[r2SCAN meta-GGA] CNTi2 [No. 166], substitutional P impurity at the N site (P_N), 1 of 7 replaced: D(E) averaged from about 0.4 eV below to about 0.4 eV above EF = 0.318 states/eV per atom
[r2SCAN meta-GGA] α-CrO4Sr2, substitutional Al impurity at the Cr site (Al_Cr), 1 of 5 replaced: D(E) averaged from about 0.4 eV below to about 0.4 eV above EF = 0.316 states/eV per atom, DOS spin polarization near EF = 99.94 %, net spin magnetisation per cell = 7 μB, highest spin magnetic moment among all atomic sites = 1.473 μB
[DFT (PBEsol)] B2C2Y [No. 127]: D(E) averaged from about 0.4 eV below to about 0.4 eV above EF = 0.168 states/eV per atom
[DFT-LDA] MoN2Zr [No. 187]: D(E) averaged from about 0.4 eV below to about 0.4 eV above EF = 0.289 states/eV per atom
[DFT (PBEsol)] Au3Be4Cd [No. 146], substitutional Zn impurity at the Be site (Zn_Be) (13-fold site), 25% Zn-doped: D(E) averaged from about 0.4 eV below to about 0.4 eV above EF = 0.203 states/eV per atom
[LAK] Hf4N6TiZr [No. 8]: D(E) averaged from about 0.4 eV below to about 0.4 eV above EF = 0.338 states/eV per atom
[r2SCAN meta-GGA] MoO8TiW2 [No. 8]: D(E) averaged from about 0.4 eV below to about 0.4 eV above EF = 0.281 states/eV per atom
[LAK] Nb4AlC3 [P63/mmc]: D(E) averaged from about 0.4 eV below to about 0.4 eV above EF = 0.310 states/eV per atom
[DFT (PBE)] BCMo4P2 [No. 164]: D(E) averaged from about 0.4 eV below to about 0.4 eV above EF = 0.673 states/eV per atom
[PBE+D3] Ga13C2 [R-3m], neutral H interstitial, 30-atom cell: D(E) averaged from about 0.4 eV below to about 0.4 eV above EF = 0.207 states/eV per atom
[DFT-LDA] 1T-PtSe2, substitutional Nb impurity at the Pt site (Nb_Pt), biaxial ε∥ = +1.5% on (0001), doping level 1/9: D(E) averaged from about 0.4 eV below to about 0.4 eV above EF = 0.344 states/eV per atom
[vdW-DF-cx] C14 Al2Hf [No. 194]: D(E) averaged from about 0.4 eV below to about 0.4 eV above EF = 0.354 states/eV per atom
[LAK] N4Nb2TaZr [No. 156], substitutional Bi impurity at the Nb site (Bi_Nb) (site 1 of 2), biaxial ε∥ = -2.4% on (0001), doping level 1/8: D(E) averaged from about 0.4 eV below to about 0.4 eV above EF = 0.260 states/eV per atom
[DFT (PBE)] CoRhSc [No. 74]: D(E) averaged from about 0.4 eV below to about 0.4 eV above EF = 1.075 states/eV per atom, DOS spin polarization near EF = -22.21 %
[DFT (PBEsol)] NbO4Ru [No. 65], substitutional Cl impurity at the O site (Cl_O) (next to 2 Nb and 1 Ru), 1 of 16 replaced: D(E) averaged from about 0.4 eV below to about 0.4 eV above EF = 0.553 states/eV per atom
[DFT (PBE)] MoN [No. 194], substitutional Ru impurity at the Mo site (Ru_Mo) (site 1 of 2), 1 of 16 replaced: D(E) averaged from about 0.4 eV below to about 0.4 eV above EF = 0.453 states/eV per atom
[DFT (PBEsol)] NiRu3Si8 [Pm-3m] (remark: doubtful): D(E) averaged from about 0.4 eV below to about 0.4 eV above EF = 0.474 states/eV per atom
[WC] Al3Cu2 [No. 164]: D(E) averaged from about 0.4 eV below to about 0.4 eV above EF = 0.269 states/eV per atom
[DFT (PBEsol)] Al16Co7Zr6 [No. 225]: D(E) averaged from about 0.4 eV below to about 0.4 eV above EF = 0.720 states/eV per atom
[revPBE] Co [No. 227]: D(E) averaged from about 0.4 eV below to about 0.4 eV above EF = 1.152 states/eV per atom, DOS spin polarization near EF = -67.99 %, highest spin magnetic moment among all atomic sites = 1.768 μB [lab value: Co (phase not stated): ordered moment 1.71 μB (for Co, spin moment, 3d plus 4s, neutron diffraction)]
[DFT (PBEsol)] HfZrN [Pmn21]: D(E) averaged from about 0.4 eV below to about 0.4 eV above EF = 0.465 states/eV per atom
[PBE+D3(BJ)] HfS8W3 [No. 187], substitutional Sc impurity at the W site (Sc_W) (site 2 of 2), 1 of 9 replaced: D(E) averaged from about 0.4 eV below to about 0.4 eV above EF = 0.219 states/eV per atom
[DFT-LDA] Al2C4Mo3Nb3 [No. 164]: D(E) averaged from about 0.4 eV below to about 0.4 eV above EF = 0.493 states/eV per atom
[DFT (PBEsol)] AsCo(0 1 0) slab [No. 62], 3.4 Å slab: D(E) averaged from about 0.4 eV below to about 0.4 eV above EF = 0.698 states/eV per atom